Simulation summary

HfO4Si in I4_1/amd, #141, N–vacancy complex (N_O–v_O), charge +1, atom: O with 2 Si at 1.65 to 1.83 Å and 1 Hf at 2.25 Å, 3.0 Å from the defect
functional: PBEsol ΔSCF on r2SCAN geometries
remark: such values missed their lab check
EB(O 1s) − EB(O 1s, perfect crystal): 1.06 eV

amorphous Al2O3 capped with amorphous ZrO2, O atom (bonded to 3 Al at 1.80 to 1.94 Å; 2.4 Å from the defect's centre; 2.7 Å into the amorphous Al2O3 from the interface) at an O vacancy (charge 0; 3.1 Å into the amorphous Al2O3 from the interface) in a stack
functional: r2SCAN ΔSCF on HSE06 geometries
remark: atoms' shifts narrowly missed their lab check; one small model of the interface; includes a wider rearrangement of the stack
XPS binding-energy shift of O 1s from the same atom's defect-free value: -0.11 eV

bare α-Al2O3(0001), O atom (bonded to H and O, and to Al of the surface) of intact adsorbed H2O2, coverage 0.73 per nm²
functional: HSE06 ΔSCF on r2SCAN+rVV10 geometries
remark: not checked against measurements; less sure, as electrons probably drifted into a level that the hole pulls down
O 1s BE shift (ref. O bound to H and O in H2O2 gas): -0.02 eV

Ga2O3 (amorphous), O atom (of a hydroxyl; neighbours Ga at 2.01 Å (which has 5 O), Ga at 2.07 Å (5 O); H at 0.974 Å; 0.97 Å from the defect) at interstitial H (charge +1; as a hydroxyl; nearest metals Ga at 2.5 Å, Ga at 2.6 Å, Ga at 2.6 Å, Ga at 3.2 Å and Ga at 3.3 Å)
functional: r2SCAN ΔSCF
remark: a learned potential made the glass; without the cell's charged background, about 0.2 eV higher per unit of positive charge
ΔEB(O 1s) with respect to the pristine-film O average: 1.18 eV

a-HfO2 on monolayer MoS2, O atom (bonded to 3 Hf at 1.96 to 2.19 Å; 2.3 Å from the defect's centre; 1.7 Å into the amorphous HfO2 from the interface) at an O vacancy (charge +2; 2.1 Å into the amorphous HfO2 from the interface) in a stack
functional: HSE06 ΔSCF on HSE06+D3(BJ) geometries
remark: atoms' shifts narrowly missed their lab check; one small model of the interface
XPS binding-energy shift of O 1s from the same atom's defect-free value: 1.10 eV

amorphous In-Ga oxide (In:Ga = 1:1), O atom (neighbours Ga at 1.90 Å (which has 5 O), In at 2.20 Å (5 O), In at 2.23 Å (6 O), In at 2.34 Å (5 O); 3.64 Å from the defect) at an O vacancy holding one H (charge -1; as H on metal; the missing O was bonded to 1 In and 2 Ga; nearest metals Ga at 1.9 Å, Ga at 2.0 Å, In at 2.2 Å, In at 3.1 Å and Ga at 3.2 Å)
functional: HSE06 ΔSCF on r2SCAN geometries
remark: not checked against measurements; a learned potential made the glass; it may ionize in a larger cell; metals trap two of the electrons, and in HSE06 such forms are almost never as stable as charge +1; without the cell's charged background, about 0.2 eV higher per unit of positive charge
ΔEB(O 1s) with respect to the pristine-film O average: -0.56 eV

a-InGaZnO4 at a low density of 5.53 g/cm³, O atom (neighbours In at 2.12 Å (which has 4 O), In at 2.13 Å (5 O), In at 2.16 Å (5 O), Zn at 2.29 Å (4 O); 2.56 Å from the defect) at interstitial H (charge -1; as H on metal; nearest metals Zn at 1.6 Å, In at 2.0 Å, Zn at 3.2 Å, Zn at 3.3 Å and In at 3.7 Å)
functional: LAK ΔSCF on r2SCAN geometries
remark: not checked against measurements; a learned potential made the glass; usually not the lowest form at this charge; without the cell's charged background, about 0.2 eV higher per unit of positive charge
ΔEB(O 1s) with respect to the pristine-film O average: -0.85 eV

(NH2 + H)/AlN(10-10) (one Al-NH2 bond per top Al, one N-H bond per top N), O atom (in ClMoO2; bonded to Mo; accepting an H bond from N; one of 2 alike) of the adsorbed product of the step N-H* + MoO2Cl2 → N-MoO2Cl* + HCl, coverage 1.08 per nm²
functional: r2SCAN ΔSCF on r2SCAN+rVV10 geometries
remark: not checked against measurements; the product may have lower forms
O 1s core-electron binding energy shift (ΔCEBE) relative to O bound to Mo in an isolated MoO2Cl2 molecule: -4.08 eV
initial-state term of ΔEB(O 1s) relative to O attached to Mo in MoO2Cl2 gas: -2.64 eV
final-state effect on the O 1s core-electron binding energy shift from O bonded to Mo in gaseous MoO2Cl2: -1.44 eV

(001) silicon with a nitrided SiO2 dielectric, O atom (bonded to 2 Si at 1.62 to 1.66 Å with an angle of 144°; 3.2 Å from the defect's centre; 1.7 Å into the amorphous SiO2 from the interface) at a Si dangling bond (backed by three Si, a model of the Pb1 centre) (charge -1; 0.3 Å into the Si from the interface) in a stack
functional: PBEsol ΔSCF on HSE06 geometries
remark: atoms' shifts narrowly missed their lab check; one small model of the interface
XPS binding-energy shift of O 1s from the same atom's defect-free value: -0.73 eV
contribution of initial-state effects to the oxygen 1s XPS shift compared with the same atom without the defect: -0.68 eV
final-state contribution to the O 1s core-level shift relative to the same atom without the defect: -0.05 eV

monoclinic HfO2(001) between Ti3AlC(001) electrodes, added O atom (bonded to 6 Ti at 2.02 to 2.11 Å; 2.1 Å into the electrode from the electrode's outer plane) at O on C's site (2.1 Å into the electrode from the electrode's outer plane) in a stack
functional: r2SCAN ΔSCF
remark: atoms' shifts narrowly missed their lab check; one small model of the interface; the stack's own moments are left out; the shift's zero is unsure by a few tenths of an eV; includes this model's interface dipole
O 1s core-level binding-energy shift ΔEB from the mean peak position 3 to 5.5 Å from the metal in monoclinic HfO2(001) with the defect absent: 0.68 eV

bixbyite In2O3 in Ia-3, #206, Sn–O complex (Sn_In–O_i), charge +1, on the In site with 6 O at 2.13 to 2.23 Å, atom: O with 1 O at 1.49 Å, 1 Sn at 2.02 Å and 1 In at 2.22 Å, part of the defect
functional: PBEsol ΔSCF on r2SCAN geometries
remark: such values missed their lab check
EB(O 1s) − EB(O 1s, perfect crystal): 2.31 eV

ordered Hf0.5Zr0.5O2 in Pc, #7, Al–H complex (Al_Zr–H_i), polar orthorhombic phase, Hf and Zr in alternate (001) planes, charge 0, atom: O with 1 H at 0.98 Å, 1 Al at 1.96 Å, 1 Hf at 2.38 Å and 1 Zr at 2.45 Å, 1.0 Å from the defect
functional: r2SCAN ΔSCF
remark: such values missed their lab check
O 1s BE shift referenced to the same crystallographic site in the pristine host: 1.84 eV
O 1s binding energy minus its site-averaged value in the defect-free lattice: 1.62 eV
O 1s BE shift due to initial-state effects, relative to the same lattice site in the pristine bulk: 1.07 eV
final-state relaxation contribution to the O 1s BE shift from the perfect-lattice value at the same site: 0.77 eV

amorphous In-Ga oxide (In:Ga = 3:1), O atom (neighbours In at 2.02 Å (which has 6 O), In at 2.04 Å (5 O), In at 2.06 Å (4 O); 2.4 Å from the defect) at interstitial H (charge -1; as H on metal; nearest metals In at 1.9 Å, In at 2.0 Å, In at 3.2 Å, In at 3.4 Å and In at 3.5 Å)
functional: r2SCAN ΔSCF
remark: not checked against measurements; a learned potential made the glass; usually not the lowest form at this charge; without the cell's charged background, about 0.2 eV higher per unit of positive charge
ΔEB(O 1s) with respect to the pristine-film O average: -0.64 eV

amorphous ternary oxide containing gallium and zinc in a mole ratio of 1 to 2, O atom (of a hydroxyl; neighbours Ga at 1.87 Å (which has 3 O), Zn at 2.03 Å (4 O), Zn at 2.15 Å (4 O); H at 1.020 Å; 1.02 Å from the defect) at an O vacancy holding two H (charge +2; as one H on metal and a hydroxyl; the missing O was bonded to 2 Ga and 1 Zn; nearest metals Ga at 1.8 Å, Ga at 1.9 Å, Zn at 2.3 Å, Zn at 2.7 Å and Zn at 3.6 Å)
functional: HSE06 ΔSCF on r2SCAN geometries
remark: a learned potential made the glass; without the cell's charged background, about 0.2 eV higher per unit of positive charge
ΔEB(O 1s) with respect to the pristine-film O average: 2.21 eV

SiO2-capped Si0.75Ge0.25(001) pseudomorphically strained to silicon, O atom (bonded to 2 Si at 1.63 to 1.65 Å with an angle of 132°; 3.3 Å from the defect's centre; 1.8 Å into the amorphous SiO2 from the interface) at an O vacancy (charge 0; 0.3 Å into the Si0.75Ge0.25 from the interface) in a stack
functional: HSE06 ΔSCF
remark: atoms' shifts narrowly missed their lab check; one small model of the interface; the alloy is an ordered stand-in
XPS binding-energy shift of O 1s from the same atom's defect-free value: 0.03 eV

amorphous InGa3Zn2O8 capped with amorphous Al2O3, O atom (bonded to 3 Al at 1.77 to 1.86 Å; 3.3 Å from the defect's centre; 2.4 Å into the amorphous Al2O3 from the interface) at an O vacancy with added 2 H (charge +2; 0.9 Å into the amorphous InGa3Zn2O8 from the interface) in a stack
functional: r2SCAN ΔSCF on HSE06 geometries
remark: atoms' shifts narrowly missed their lab check; one small model of the interface; includes a wider rearrangement of the stack; includes this model's interface dipole
core-level shift (CLS) of O 1s from its mean binding energy inside the pristine (defect-free) amorphous InGa3Zn2O8: 1.54 eV

SiO2 on the polar faces of 4H-SiC, O atom (bonded to 2 Si at 1.60 to 1.64 Å with an angle of 143°; 3.0 Å from the defect's centre; 1.7 Å into the amorphous SiO2 from the interface at the C face (000-1) of 4H-SiC) at interstitial H (charge +1; at the interface at the C face (000-1) of 4H-SiC) in a stack
functional: HSE06 ΔSCF
remark: atoms' shifts narrowly missed their lab check; one small model of the interface
core-level shift (CLS) of O 1s from its mean binding energy inside the pristine (defect-free) amorphous SiO2: 0.45 eV

amorphous oxide with a metal composition of In:Ga:Zn = 3:1:1, O atom (neighbours In at 2.15 Å (which has 5 O), In at 2.25 Å (6 O), In at 2.27 Å (6 O), In at 2.52 Å (6 O); 2.76 Å from the defect) at interstitial H (charge -1; as H on metal; nearest metals Zn at 1.7 Å, In at 1.9 Å, In at 3.0 Å, In at 3.3 Å and Ga at 3.4 Å)
functional: HSE06 ΔSCF on r2SCAN geometries
remark: not checked against measurements; a learned potential made the glass; usually not the lowest form at this charge; without the cell's charged background, about 0.2 eV higher per unit of positive charge
ΔEB(O 1s) with respect to the pristine-film O average: -0.92 eV

bare NiSi(010), in the setting Pnma, whose b is the shortest axis, O atom (in O3Ru; bonded to Ru, and to Si of the surface) of reacted RuO4 (split into O3Ru (on Ni and Si) and O (on Si)), coverage 0.89 per nm²
functional: PBEsol ΔSCF on r2SCAN+rVV10 geometries
remark: not checked against measurements; the thin slab distorts; the surface is metastable, as it has a lower form; other products may be lower
ΔBE(O 1s) vs. O bonded to Ru in RuO4(g) (adsorbate-free surface work function Φ added): -5.34 eV

clean m-HfO2(-111), O atom (in C2H3O2; bonded to C, and to Hf of the surface; one of 2 alike) of reacted acetic acid (split into C2H3O2 (on Hf) and H (on O)), coverage 0.76 per nm²
functional: PBEsol ΔSCF on r2SCAN+rVV10 geometries
remark: not checked against measurements; other products may be lower
O 1s core-electron binding energy shift (ΔCEBE) relative to O bound to C in an isolated AcOH molecule: -0.93 eV

amorphous oxide with a metal composition of In:Ga:Zn = 5:1:6, O atom (neighbours In at 2.07 Å (which has 5 O), In at 2.16 Å (6 O), In at 2.20 Å (6 O)), defect-free, quenched sample 2
functional: r2SCAN ΔSCF
remark: not checked against measurements; a learned potential made the glass
ΔEB(O 1s) with respect to the pristine-film O average: -0.34 eV

(010)-oriented monoclinic HfO2 between two (001)-oriented TiN electrodes, added O atom (bonded to 2 Hf at 2.02 to 2.10 Å and 1 Ti at 2.07 Å; 2.1 Å into the monoclinic HfO2(010) from the electrode's outer plane) at interstitial O (2.1 Å into the monoclinic HfO2(010) from the electrode's outer plane) in a stack
functional: PBEsol ΔSCF on r2SCAN geometries
remark: atoms' shifts narrowly missed their lab check; one small model of the interface; the stack has a lower, rebuilt form; includes a wider rearrangement of the stack; atoms move off their sites; the shift's zero is unsure by a few tenths of an eV
O 1s core-level binding-energy shift ΔEB from the mean peak position 3 to 5.5 Å from the metal in monoclinic HfO2(010) with the defect absent: -0.72 eV
frozen-orbital (initial-state) contribution to the O 1s BE shift relative to the mean line of defect-free monoclinic HfO2(010) at 3–5.5 Å from the metal: -0.47 eV
screening part of the O 1s XPS chemical shift, measured from the mean line position 3–5.5 Å away from the metal in (010)-oriented monoclinic HfO2 with the defect absent: -0.25 eV

amorphous InGaZnO4 capped with amorphous SiO2, O atom (bonded to 2 Si at 1.59 to 1.63 Å with an angle of 158°; 2.9 Å from the defect's centre; 1.8 Å into the amorphous SiO2 from the interface) at an O vacancy with added Cl (charge +1; 0.6 Å into the amorphous InGaZnO4 from the interface) in a stack
functional: PBEsol ΔSCF on HSE06 geometries
remark: atoms' shifts narrowly missed their lab check; one small model of the interface; includes a wider rearrangement of the stack
XPS binding-energy shift of O 1s from the same atom's defect-free value: 0.49 eV
contribution of initial-state effects to the oxygen 1s XPS shift compared with the same atom without the defect: 0.51 eV
final-state contribution to the O 1s core-level shift relative to the same atom without the defect: -0.02 eV

zincite (OZn), Pb at the Zn position (Pb_Zn), charge 0, atom: O with 3 Zn at 1.96 Å and 1 Pb at 2.35 Å, 2.4 Å from the defect
functional: HSE06 ΔSCF on r2SCAN geometries
remark: such values missed their lab check
EB(O 1s) − EB(O 1s, perfect crystal): -0.56 eV